First-principles data

Task: estimate the r²SCAN+SOC result for electrons in Sr₂Zn₂O₂SeS (#156).
Answer: Seebeck coefficient at 600 K (doping 1e+18 per cm³) -428 μV/K, Seebeck coefficient at 600 K (doping 1e+19 per cm³) -236 μV/K and Seebeck coefficient at 600 K (doping 1e+20 per cm³) -87 μV/K

Task: estimate the HSE06+SOC result for holes in ZnSe₂O₅ (#60).
Answer: Seebeck coefficient at 600 K (doping 1e+18 per cm³) 638 μV/K, Seebeck coefficient at 600 K (doping 1e+19 per cm³) 440 μV/K, Seebeck coefficient at 600 K (doping 1e+20 per cm³) 247 μV/K and Seebeck coefficient at 600 K (doping 1e+21 per cm³) 87 μV/K

Q: What does r²SCAN+SOC give for electrons in ordered Mg₀.₅Cd₀.₅GeP₂ (#82)?
A: The Seebeck coefficient at 600 K (doping 1e+18 per cm³) is -652 μV/K, the Seebeck coefficient at 600 K (doping 1e+19 per cm³) is -455 μV/K, the Seebeck coefficient at 600 K (doping 1e+20 per cm³) is -264 μV/K and the Seebeck coefficient at 600 K (doping 1e+21 per cm³) is -112 μV/K.

Q: What does HSE06+SOC give for electrons in CdSnSbAs (#24)?
A: The Seebeck coefficient at 600 K (doping 1e+18 per cm³) is -80 μV/K and the Seebeck coefficient at 600 K (doping 1e+19 per cm³) is -79 μV/K.

Task: estimate the HSE06 result for holes in calcium bismuth oxide (Ca₂Bi₂O₅) (#2).
Answer: Seebeck coefficient at 600 K (doping 1e+18 per cm³) 735 μV/K, Seebeck coefficient at 600 K (doping 1e+19 per cm³) 537 μV/K, Seebeck coefficient at 600 K (doping 1e+20 per cm³) 338 μV/K and Seebeck coefficient at 600 K (doping 1e+21 per cm³) 139 μV/K

Task: estimate the HSE06+SOC result for electrons in yttrium silver copper oxide (Y₂AgCuO₄) (#187).
Answer: Seebeck coefficient at 600 K (doping 1e+18 per cm³) -587 μV/K, Seebeck coefficient at 600 K (doping 1e+19 per cm³) -390 μV/K, Seebeck coefficient at 600 K (doping 1e+20 per cm³) -204 μV/K and Seebeck coefficient at 600 K (doping 1e+21 per cm³) -91 μV/K

Task: estimate the HSE06+SOC result for electrons in ordered Ba₀.₅Sr₀.₅ZrO₃ (#65).
Answer: Seebeck coefficient at 600 K (doping 1e+18 per cm³) -579 μV/K, Seebeck coefficient at 600 K (doping 1e+19 per cm³) -383 μV/K, Seebeck coefficient at 600 K (doping 1e+20 per cm³) -203 μV/K and Seebeck coefficient at 600 K (doping 1e+21 per cm³) -81 μV/K

Q: What does r²SCAN+SOC give for holes in Sc2GeSe4 (Fd-3m) (remark: The undoped crystal's own electrons and holes change the coefficient by 10 μV/K or more up to 10¹⁸ per cm³ at 600 K and up to 10¹⁹ at 900 K, and the second set's often at heavier doping and lower temperature too. Those values hang on the gap, and on giving electrons and holes the same relaxation time. r2SCAN usually makes a gap too narrow. HSE06 gives these bands a gap of 1.19 eV)?
A: The Seebeck coefficient at 600 K (doping 1e+18 per cm³) is 683 μV/K, the Seebeck coefficient at 600 K (doping 1e+19 per cm³) is 501 μV/K, the Seebeck coefficient at 600 K (doping 1e+20 per cm³) is 305 μV/K and the Seebeck coefficient at 600 K (doping 1e+21 per cm³) is 119 μV/K.

Q: What does r²SCAN+SOC give for electrons in Sr2SnBiP (P21/m) (remark: The undoped crystal's own electrons and holes change the coefficient by 10 μV/K or more up to 10¹⁸ per cm³ at 600 K and up to 10¹⁹ at 900 K, and the second set's often at heavier doping and lower temperature too. Those values hang on the gap, and on giving electrons and holes the same relaxation time. r2SCAN usually makes a gap too narrow. HSE06 gives these bands a gap of 0.40 eV)?
A: The Seebeck coefficient at 600 K (doping 1e+18 per cm³) is -273 μV/K, the Seebeck coefficient at 600 K (doping 1e+19 per cm³) is -208 μV/K and the Seebeck coefficient at 600 K (doping 1e+20 per cm³) is -83 μV/K.

Task: estimate the r²SCAN+SOC result for electrons in N₂O₄ (#2).
Answer: Seebeck coefficient at 600 K (doping 1e+18 per cm³) -770 μV/K, Seebeck coefficient at 600 K (doping 1e+19 per cm³) -571 μV/K, Seebeck coefficient at 600 K (doping 1e+20 per cm³) -374 μV/K and Seebeck coefficient at 600 K (doping 1e+21 per cm³) -181 μV/K

Q: What does r²SCAN+SOC give for holes in ScSbSe₃ (#160) (remark: The undoped crystal's own electrons and holes change the coefficient by 10 μV/K or more up to 10¹⁸ per cm³ at 900 K, and the second set's often at heavier doping and lower temperature too. Those values hang on the gap, and on giving electrons and holes the same relaxation time. r2SCAN usually makes a gap too narrow. HSE06 gives these bands a gap of 0.98 eV)?
A: The Seebeck coefficient at 600 K (doping 1e+18 per cm³) is 544 μV/K, the Seebeck coefficient at 600 K (doping 1e+19 per cm³) is 348 μV/K, the Seebeck coefficient at 600 K (doping 1e+20 per cm³) is 168 μV/K and the Seebeck coefficient at 600 K (doping 1e+21 per cm³) is 41 μV/K.

Task: estimate the r²SCAN+SOC result for holes in Ba₃MgSi₂O₈ (#147) (remark: The holes are so heavy that they may hop rather than move in bands, which the calculation assumes).
Answer: Seebeck coefficient at 600 K (doping 1e+18 per cm³) 792 μV/K, Seebeck coefficient at 600 K (doping 1e+19 per cm³) 594 μV/K, Seebeck coefficient at 600 K (doping 1e+20 per cm³) 396 μV/K and Seebeck coefficient at 600 K (doping 1e+21 per cm³) 202 μV/K

Q: What does HSE06+SOC give for holes in GaAl3P4 (P-43m)?
A: The Seebeck coefficient at 600 K (doping 1e+18 per cm³) is 669 μV/K, the Seebeck coefficient at 600 K (doping 1e+19 per cm³) is 471 μV/K, the Seebeck coefficient at 600 K (doping 1e+20 per cm³) is 277 μV/K and the Seebeck coefficient at 600 K (doping 1e+21 per cm³) is 107 μV/K.

Q: What does r²SCAN+SOC give for holes in yttrium silver fluoride (Y₂AgF₇) (#166) (remark: The holes are so heavy that they may hop rather than move in bands, which the calculation assumes)?
A: The Seebeck coefficient at 600 K (doping 1e+18 per cm³) is 804 μV/K, the Seebeck coefficient at 600 K (doping 1e+19 per cm³) is 606 μV/K, the Seebeck coefficient at 600 K (doping 1e+20 per cm³) is 408 μV/K and the Seebeck coefficient at 600 K (doping 1e+21 per cm³) is 218 μV/K.

Q: What does HSE06+SOC give for holes in thallium silver iodide (TlAgI₂) (#140)?
A: The Seebeck coefficient at 600 K (doping 1e+18 per cm³) is 540 μV/K, the Seebeck coefficient at 600 K (doping 1e+19 per cm³) is 345 μV/K, the Seebeck coefficient at 600 K (doping 1e+20 per cm³) is 178 μV/K and the Seebeck coefficient at 600 K (doping 1e+21 per cm³) is 101 μV/K.

Q: What does HSE06+SOC give for holes in Mg₃Sn(CO₃)₄ (#155) (remark: The holes are so heavy that they may hop rather than move in bands, which the calculation assumes)?
A: The Seebeck coefficient at 600 K (doping 1e+18 per cm³) is 798 μV/K, the Seebeck coefficient at 600 K (doping 1e+19 per cm³) is 599 μV/K, the Seebeck coefficient at 600 K (doping 1e+20 per cm³) is 401 μV/K and the Seebeck coefficient at 600 K (doping 1e+21 per cm³) is 200 μV/K.

Task: estimate the HSE06+SOC result for electrons in LiCa₃SbO₆ (#167).
Answer: Seebeck coefficient at 600 K (doping 1e+18 per cm³) -477 μV/K, Seebeck coefficient at 600 K (doping 1e+19 per cm³) -282 μV/K and Seebeck coefficient at 600 K (doping 1e+20 per cm³) -112 μV/K

Q: What does HSE06+SOC give for holes in BaCl₂·2H₂O (#14) (remark: The holes are so heavy that they may hop rather than move in bands, which the calculation assumes)?
A: The Seebeck coefficient at 600 K (doping 1e+18 per cm³) is 772 μV/K, the Seebeck coefficient at 600 K (doping 1e+19 per cm³) is 573 μV/K, the Seebeck coefficient at 600 K (doping 1e+20 per cm³) is 376 μV/K and the Seebeck coefficient at 600 K (doping 1e+21 per cm³) is 186 μV/K.

Q: What does r²SCAN+SOC give for holes in CaSiTeO₆ (#149) (remark: The holes are so heavy that they may hop rather than move in bands, which the calculation assumes)?
A: The Seebeck coefficient at 600 K (doping 1e+18 per cm³) is 882 μV/K, the Seebeck coefficient at 600 K (doping 1e+19 per cm³) is 684 μV/K, the Seebeck coefficient at 600 K (doping 1e+20 per cm³) is 486 μV/K and the Seebeck coefficient at 600 K (doping 1e+21 per cm³) is 288 μV/K.

Task: estimate the HSE06+SOC result for holes in tungsten oxide (WO₃) (#204).
Answer: Seebeck coefficient at 600 K (doping 1e+18 per cm³) 874 μV/K, Seebeck coefficient at 600 K (doping 1e+19 per cm³) 676 μV/K, Seebeck coefficient at 600 K (doping 1e+20 per cm³) 478 μV/K and Seebeck coefficient at 600 K (doping 1e+21 per cm³) 278 μV/K

Task: estimate the r²SCAN+SOC result for holes in Zn2AlAsO6 (C2/c).
Answer: Seebeck coefficient at 600 K (doping 1e+18 per cm³) 822 μV/K, Seebeck coefficient at 600 K (doping 1e+19 per cm³) 623 μV/K, Seebeck coefficient at 600 K (doping 1e+20 per cm³) 425 μV/K and Seebeck coefficient at 600 K (doping 1e+21 per cm³) 225 μV/K

Task: estimate the HSE06+SOC result for electrons in BaZnOTe (#186).
Answer: Seebeck coefficient at 600 K (doping 1e+18 per cm³) -469 μV/K, Seebeck coefficient at 600 K (doping 1e+19 per cm³) -287 μV/K, Seebeck coefficient at 600 K (doping 1e+20 per cm³) -172 μV/K and Seebeck coefficient at 600 K (doping 1e+21 per cm³) -67 μV/K

Task: estimate the r²SCAN+SOC result for holes in Ba2TiS4 (Pnma).
Answer: Seebeck coefficient at 600 K (doping 1e+18 per cm³) 700 μV/K, Seebeck coefficient at 600 K (doping 1e+19 per cm³) 503 μV/K, Seebeck coefficient at 600 K (doping 1e+20 per cm³) 311 μV/K and Seebeck coefficient at 600 K (doping 1e+21 per cm³) 140 μV/K

Task: estimate the HSE06+SOC result for electrons in Ca₅Ge₃O₁₁ (#2).
Answer: Seebeck coefficient at 600 K (doping 1e+18 per cm³) -484 μV/K, Seebeck coefficient at 600 K (doping 1e+19 per cm³) -289 μV/K and Seebeck coefficient at 600 K (doping 1e+20 per cm³) -118 μV/K

Q: What does r²SCAN+SOC give for holes in YAuSn intermetallic (#186) (remark: The undoped crystal's own electrons and holes change the coefficient by 10 μV/K or more up to 10²⁰ per cm³ at 300 K, up to 10²⁰ at 600 K and up to 10²⁰ at 900 K, and the second set's often at heavier doping and lower temperature too. Those values, of which some even have their sign reversed, hang on the overlap, and on giving electrons and holes the same relaxation time. r2SCAN can close a real gap. HSE06 gives these bands no gap)?
A: The Seebeck coefficient at 600 K (doping 1e+18 per cm³) is -20 μV/K, the Seebeck coefficient at 600 K (doping 1e+19 per cm³) is -19 μV/K, the Seebeck coefficient at 600 K (doping 1e+20 per cm³) is -11 μV/K and the Seebeck coefficient at 600 K (doping 1e+21 per cm³) is 13 μV/K.

Task: estimate the r²SCAN+SOC result for holes in LaGaO3 (I4/mcm).
Answer: Seebeck coefficient at 600 K (doping 1e+18 per cm³) 786 μV/K, Seebeck coefficient at 600 K (doping 1e+19 per cm³) 588 μV/K, Seebeck coefficient at 600 K (doping 1e+20 per cm³) 397 μV/K and Seebeck coefficient at 600 K (doping 1e+21 per cm³) 235 μV/K

Task: estimate the HSE06+SOC result for electrons in YBi(BO3)2 (R-3).
Answer: Seebeck coefficient at 600 K (doping 1e+18 per cm³) -748 μV/K, Seebeck coefficient at 600 K (doping 1e+19 per cm³) -549 μV/K, Seebeck coefficient at 600 K (doping 1e+20 per cm³) -352 μV/K and Seebeck coefficient at 600 K (doping 1e+21 per cm³) -162 μV/K

Task: estimate the r²SCAN+SOC result for electrons in K2NiF4-type Ca2SiO4 (I4/mmm).
Answer: Seebeck coefficient at 600 K (doping 1e+18 per cm³) -525 μV/K, Seebeck coefficient at 600 K (doping 1e+19 per cm³) -328 μV/K and Seebeck coefficient at 600 K (doping 1e+20 per cm³) -148 μV/K

Q: What does r²SCAN+SOC give for holes in ZnGaAsS (R3m)?
A: The Seebeck coefficient at 600 K (doping 1e+18 per cm³) is 514 μV/K, the Seebeck coefficient at 600 K (doping 1e+19 per cm³) is 322 μV/K, the Seebeck coefficient at 600 K (doping 1e+20 per cm³) is 170 μV/K and the Seebeck coefficient at 600 K (doping 1e+21 per cm³) is 64 μV/K.

Task: estimate the HSE06+SOC result for electrons in barium molybdenum oxide (Ba₃MoO₆) (#148).
Answer: Seebeck coefficient at 600 K (doping 1e+18 per cm³) -705 μV/K, Seebeck coefficient at 600 K (doping 1e+19 per cm³) -507 μV/K, Seebeck coefficient at 600 K (doping 1e+20 per cm³) -310 μV/K and Seebeck coefficient at 600 K (doping 1e+21 per cm³) -124 μV/K

Q: What does r²SCAN+SOC give for electrons in barium scandium fluoride (Ba₃Sc₂F₁₂) (#127) (remark: The electrons are so heavy that they may hop rather than move in bands, which the calculation assumes)?
A: The Seebeck coefficient at 600 K (doping 1e+18 per cm³) is -807 μV/K, the Seebeck coefficient at 600 K (doping 1e+19 per cm³) is -609 μV/K, the Seebeck coefficient at 600 K (doping 1e+20 per cm³) is -410 μV/K and the Seebeck coefficient at 600 K (doping 1e+21 per cm³) is -214 μV/K.

Q: What does r²SCAN+SOC give for holes in CaY2Te4 (P2/m) (remark: The undoped crystal's own electrons and holes change the coefficient by 10 μV/K or more up to 10¹⁹ per cm³ at 900 K, and the second set's often at heavier doping and lower temperature too. Those values hang on the gap, and on giving electrons and holes the same relaxation time. r2SCAN usually makes a gap too narrow. HSE06 gives these bands a gap of 0.90 eV)?
A: The Seebeck coefficient at 600 K (doping 1e+18 per cm³) is 501 μV/K, the Seebeck coefficient at 600 K (doping 1e+19 per cm³) is 319 μV/K, the Seebeck coefficient at 600 K (doping 1e+20 per cm³) is 160 μV/K and the Seebeck coefficient at 600 K (doping 1e+21 per cm³) is 49 μV/K.